At the r2SCAN shifted to the HSE06 gap + spin-orbit coupling level, trigonal WBiYO6 (P-31c) shows a calculated absorption onset relative to the band gap of 0.70 eV, an energy at which direct absorption first reaches 10 per micrometre of 3.46 eV, a direct absorption coefficient at 589 nm of 0.00 per μm and a η_max of an ideal 0.5 μm thick solar cell (direct transitions only) of 3.4 %.
According to r2SCAN+U+rVV10, tetragonal MnTl2NaCl6 (I4/m) has a total magnetic moment per atom of 0.40 μB/atom.